r²SCAN run on In3Ni (P-3m1, #164) finished: computed E_gap = 0.00 eV
HSEsol run on BBa3O3Sb (P63/mmc, #194) finished: computed E_gap = 2.24 eV
r²SCAN run on AlAu2Sc (P63/mmc, #194) finished: computed E_gap = 0.00 eV; vs observed: AlAu2Sc (CsCl type): band gap = 0 eV (a metal, no gap)
evGW0 run on AgZn2GaS4 (I-42m) finished: computed E_gap = 3.05 eV
r²SCAN run on HfMoN3Nb (R3, #146) finished: computed E_gap = 0.00 eV
HSE run on cubic GaSb finished: computed E_gap = 0.77 eV; vs observed: band gap = 0.67 eV (direct)
HSE run on Li4NiO12Sn4 (Pc, #7) finished: computed E_gap = 2.76 eV
r²SCAN run on Ni6SiTe2 (I4mm) finished: computed E_gap = 0.00 eV
HSE run on C2CoY (P41, #76) finished: computed E_gap = 0.91 eV
r²SCAN run on Hf3Li2N4 (Immm, #71) finished: computed E_gap = 0.00 eV
DD-RSH-CAM with spin-orbit coupling run on Bi2O3 (Fd-3m) finished: computed E_gap = 4.28 eV; vs observed: Bi2O3 (P21/c): band gap = 2.8 eV (approximate)
HSE run on O6Sn2Zr (P-31m, #162) finished: computed E_gap = 5.02 eV